{"formula": "gaseous GaBr3(NHMe2)", "case": "name: tribromo(dimethylamine)gallium", "xc": "binary-encounter-Bethe (BEB) theory on G0W0 levels//ωB97X-D3(BJ)", "remark": "not checked against measurements", "total ionisation cross section σ_ion for 12 eV electrons [Å²]": 1.47, "total ionisation cross section σ_ion for 15 eV electrons [Å²]": 4.95, "total ionisation cross section σ_ion for 20 eV electrons [Å²]": 10.6, "total ionisation cross section σ_ion for 30 eV electrons [Å²]": 17.8, "total ionisation cross section σ_ion for 50 eV electrons [Å²]": 23.2, "total ionisation cross section σ_ion for 70 eV electrons [Å²]": 23.9}
{"formula": "6-atom Ti cluster on clean Si(100), p(2×2) asymmetric-dimer reconstruction", "case": "lowest total energy among the structures sampled, no cluster-surface reaction", "xc": "r²SCAN+rVV10", "remark": "this method missed its lab check; an atom lies within the surface; the intact adatom is only metastable; a larger cell may hold a lower, longer shape; rests on an intact structure that is metastable against reacting with the surface; the program warned about an electronic state; the flat form isn't level", "energy gain per atom on clustering of isolated adatoms (positive if clustering is favorable) [eV]": -0.15, "reaction energy for cluster(N) → cluster(N−1) + isolated adatom, all adsorbed [eV]": -0.15}
{"formula": "indium-doped ZnTe (F-43m) with a dopant concentration of 5.6×10²⁰ atoms/cm³ (3.12% of the zinc replaced)", "case": "neutral dopant repeated periodically, cell clamped at the dopant-free r2SCAN+rVV10 lattice, SO coupling ignored", "xc": "LAK on r²SCAN geometries", "remark": "not checked against measurements", "theoretical band centre of the majority-spin In s impurity band in the band gap above the VBM [eV]": 1.79, "theoretical onset of the majority-spin In s-derived gap state above the VBM [eV]": 1.49, "theoretical upper band edge of the in-gap In s level (majority spin) above the VB edge [eV]": 1.87, "filling fraction of the majority-spin In s state in the bandgap [%]": 100, "share on In of the majority-spin In s level in the gap [%]": 32}
{"formula": "antipolar orthorhombic (Pbca) ZrO2 with N on 3.12% of the anion sites and compensating vacancies on 1.56% of the O sites", "case": "clamped to the polar phase's (001) plane at 0% biaxial strain, in its own lowest orientation, Zr32O61N2 cell", "xc": "HSE06 on r²SCAN+rVV10 geometries", "remark": "not checked against measurements", "theoretical E_gap (counting any defect levels) [eV]": 4.55}
{"formula": "amorphous Al2SiO5", "case": "reaction Si-O + HCl → Si-Cl + H-O of one molecule with one Si-O bond, at one 1.61 Å bond picked as typical, with the attacked Si bonded to 4 O, and the leaving O to 2 Si at an angle of 144° to the bond", "xc": "transition-state theory on r²SCAN+rVV10", "remark": "not checked against measurements; a learned potential made the glass; other bonds change too; may be several orders of magnitude too high; the search is unsure in glasses with a metal; includes the molecule's move from another atom, where it may react more easily; rough, as the saddle's unstable mode wasn't resolved; no tunnelling or back reaction", "common logarithm of the rate constant in s⁻¹ at T = 25 °C, given a molecule neighboring the bond": -35.5}
{"formula": "non-crystalline GeSe2", "case": "one NH3 molecule, at rest in the deepest energy well of a single cell, centered 2.62 Å from the closest atom of the undisturbed matrix, with a closest contact of 2.25 Å between N and Ge", "xc": "r²SCAN+rVV10", "remark": "a learned potential made the glass", "highest harmonic frequency from the guest-only partial Hessian [cm^-1]": 3460, "harmonic wavenumber ν̃ of the 2nd highest guest mode in a rigid glass matrix [cm^-1]": 3400, "3rd highest harmonic normal-mode frequency of the gas species with the glass network fixed [cm^-1]": 3290, "4th highest harmonic eigenfrequency of the guest with the glass immobilised [cm^-1]": 1600, "5th highest harmonic eigenfrequency of the guest with the glass immobilised [cm^-1]": 1570, "6th highest harmonic eigenfrequency of the guest with the glass immobilised [cm^-1]": 1250}
{"formula": "amorphous 3:2:1 indium-gallium-zinc oxide", "case": "Ga atom (bonded to 5 O at 1.86 to 2.02 Å), quenched structure 7, no defects", "xc": "LAK on r²SCAN geometries", "remark": "such values missed their lab check; a learned potential made the glass", "⁷¹Ga C_Q [MHz]": 14.6}
{"formula": "amorphous ternary oxide containing indium and zinc in a mole ratio of 2 to 1", "case": "O atom (bonded to 4 In; 3.41 Å from the defect) at an O vacancy holding two H (charge 0; as two H on metals; the missing O was bonded to 4 In; nearest metals In at 1.9 Å, In at 2.1 Å, In at 2.4 Å, In at 2.6 Å and In at 3.4 Å)", "xc": "r2SCAN", "remark": "not checked against measurements; a learned potential made the glass; with the core hole its sign may differ", "ΔEB(O 1s, initial state) with respect to the pristine-film O average [eV]": 0.32, "initial-state chemical shift of the O 1s XPS binding energy from the same atom's defect-free value [eV]": -0.09}
{"formula": "the aqueous cleavage of the Si-Si bond of Si(OH)3-SiH(SiH3)2 (a cluster model of silicon) by HF", "case": "3 further explicit waters, etchant at 1 mol/L, associative path", "xc": "LC-ωPBE-D3(BJ)/SMD//B3LYP-D4", "remark": "this method missed its lab check", "ΔG‡ at 25 °C (maximum rise in G from the reactants or any prior minimum) [kJ mol⁻¹]": 80.3, "log10 of the per-bond transition state theory rate in s⁻¹ at 25 °C in 1 M etchant": -1.3}
{"formula": "the reaction CH3CHCHC(CH3)O* → CH3CCHC(CH3)O* + H* on Al/Cu-terminated η2-CuAl(001) (axes b < c < a)", "xc": "rev-vdW-DF2", "remark": "not checked against measurements", "ΔE_rxn (species adsorbed separately) [eV]": 0.89}
{"formula": "rhombohedral perovskite lanthanum aluminate", "case": "O-site vacancy (VO), spin magnetic moments of 0 and 1 μB in charge states +2 and +1, respectively", "xc": "DD-r²SCAN", "remark": "such barriers missed their lab check, and real ones can be far lower", "electron capture barrier Eb (classical, CCD, initial charge state q = +2) [eV]": 0.20, "Marcus barrier for electron capture in charge state +2 [eV]": 0.19, "classical hole trapping barrier from configuration-coordinate potential energy curves, defect charge +1 before capture [eV]": 1.79, "activation barrier for capture of a hole at charge +1, Marcus model [eV]": 1.47}
{"formula": "α-cristobalite SiO2(101) with 4.9 single silanols per nm²", "case": "etch step (*O)3SiF + HF(g) + H2O(g) → (*O)2SiF2 + *OH + H2O(g) (HF breaking the Si-O back bond, with H2O as the proton's relay; biaxially strained by +2%), 1.70 nm² cell", "xc": "HSE06-D3(BJ)//r²SCAN+rVV10 with a ωB97M-V cluster correction", "remark": "r2SCAN+rVV10 missed its lab check on barriers; a higher saddle may lie on the way; a lower path may exist", "activation energy from the adsorbed state [eV]": 1.25, "barrier height relative to the separated reactants [eV]": 0.02, "backward activation energy Ea,b (adsorbed products as reference) [eV]": 0.60}